At the PBEsol level, an O vacancy in a stack of monoclinic ZrO2(010) between TiN(001) electrodes (2.0 Å from the electrode's outer plane at interface 2, at a site bonded to 1 Ti + 2 Zr, 9.2×10¹³ per cm²) (remark: one site in one model; includes a wider rearrangement of the stack; the oxide holds a little charge at the Fermi level; only its sign was checked against measurements) shows a change in n-type Schottky barrier height, ΔSBH_n (positive with rising EWF) of 0.08 eV.
According to LDA, rutile TiO₂ with 2 Ti replaced by Al and 1 oxygen vacancy in a supercell of 16 formula units (most energetically favorable configuration examined, (101) film with -1% biaxial misfit strain, symmetry P1) (remark: not checked against measurements; the rutile cell can't hold a distortion that may lower it; for one orientation of the dopants) has a calculated band gap of 1.9 eV.
According to HSE06 on r²SCAN geometries, an O atom (bonded to 4 In; 2.99 Å from the defect) (the higher in coupling of 2 such) at interstitial H (charge -1; as H on metal; nearest metals In at 1.8 Å, In at 2.1 Å, Ga at 2.9 Å, In at 3.6 Å and In at 3.7 Å) in a-InGaZnO (In:Ga:Zn = 10:1:1) (remark: such values missed their lab check; a learned potential made the glass; usually not the lowest form at this charge) has a C_Q (e²qQ/h) of ¹⁷O of 1.83 MHz.
At the r²SCAN+rVV10 level, the reaction O-[C6H11]* + Ru(EtCp)2 → O-Ru(EtCp)* + [C6H11]EtCp (Ru(EtCp)2 = bis(ethylcyclopentadienyl)ruthenium) at a full inhibitor layer of 3-hexyne (bound by hexyne + H* → C6H11*; 2.7 per nm²), less one molecule per cell, on amorphous TiO₂ surface with an OH density of 4.1 nm⁻² (supercell area of 1.46 nm²) (remark: an unconfirmed saddle; one patch of a glass that a learned potential made) shows a transition-state C–C distance between the reacting atoms of 1.52 Å, an interatomic distance between the reacting ruthenium and oxygen atoms at the transition state of 2.08 Å, an interatomic distance between the reacting carbon and oxygen atoms at the transition state of 1.84 Å, a reacting Ru-C distance at the transition state, shortest of 5 of 2.14 Å and a TS Ru–C distance (reacting, longest of 5) of 2.68 Å.
At the r2SCAN level, oxygen migration along a Σ5 [001](310) symmetric tilt grain boundary of bcc-Mo (remark: this method missed its lab check) shows a diffusion activation energy along [001], including any defect formation of 0.87 eV and a diffusion activation energy along [13̄0], including any defect formation of 0.97 eV.
At the rev-vdW-DF2//r²SCAN+rVV10 level, the reaction O(surface) + Br2(g) → 2 Br(surface) + 1/2 O2(g) on bromine-modified α-Al₂O₃(0001) (2.9 O/nm² of the bare surface replaced, each by 2 Br) (cell area 1.37 nm²) (remark: not checked against measurements; a rebuilt layer, which a real surface needn't reach) shows a ΔEr averaged over coverage from 0 to this value of 0.00 eV.
According to PBE0-D3(BJ)//ωB97X-D3(BJ), the gas-phase ion-pair formation e⁻ + InMe(iBu) → InMe⁻ + iBu⁺ (rearranged) + e⁻ (remark: not checked against measurements) has an Eth (thermochemical, 0 K) of 7.18 eV.
At the r²SCAN+rVV10 level, the reaction O-H* + RuCpEt(CO)2 → O-Ru(C5H5)(CO)2* + C2H6 (RuCpEt(CO)2 = dicarbonyl(cyclopentadienyl)(ethyl)ruthenium) at a full inhibitor layer of acetic acid (bound by AcOH + OH* → C2H3O2* + H2O; 0.7 per nm²) on methylated amorphous SiO₂ with 2.8 Si-CH₃/nm² and 1.4 OH/nm² (model of SiOCH) (supercell area of 1.45 nm²) (remark: one patch of a glass that a learned potential made; the slab may have a lower form) shows a transition-state Bader charge of the reacting O atom of -1.57 e, a transition-state Bader charge of the reacting H atom of 0.24 e, a transition-state Bader charge of the reacting Ru atom of 0.93 e and a transition-state Bader charge of the reacting C atom of -0.20 e.
According to DD-r²SCAN, S on Si's site next to Sn on Si's site in diamond cubic Si [Fd-3m] (net spin 1 μB at charge +1 and 0 μB at charge 0) (remark: such values missed their lab check) has a 0 K emission peak width (FWHM) for capture of a CBM electron by the +1 charge state of 0.06 eV and a PL FWHM (0 K, hole capture, initial charge 0) of 0.06 eV.
At the rev-vdW-DF2//r²SCAN+rVV10 level, the reaction CoCl2(PMe3)2* → CoCl2(PMe3)2(g) at the added Co atom (originally bonded to 3 Co) on Co(0001) with an adatom (cell area 1.31 nm²) (remark: not checked against measurements; a ligand lies nearer to the terrace than to the adatom; a state may be metastable; another spin state is close in energy) shows a desorption energy of the volatile etch product of 3.14 eV.
At the r²SCAN + defect scattering theory level, Cl substituting for Ni in an off-center position in Al₃Ni [Pnma, No. 62] (remark: not checked against measurements) shows a Δρ0,avg/c in the dilute limit of 45.3 μΩ cm per at.%, a residual resistivity increase per at.% of defects along [100], dilute limit of 46.5 μΩ cm per at.%, a specific residual resistivity along the b axis (dilute limit) of 37.3 μΩ cm per at.% and an out-of-plane (c-axis) residual resistivity per at.%, dilute limit of 52.1 μΩ cm per at.%.
At the r²SCAN-D4//ωB97X-D3(BJ) level, electron-impact ion-pair formation from gas-phase CH₂ClBr giving CH₂Br⁺ and Cl⁻ (remark: not checked against measurements) shows an Eth (thermochemical, 0 K) of 8.44 eV.